r2SCAN run on YTi2Al4 in I4/mmm finished: shear modulus = 69 GPa, Young's modulus = 169 GPa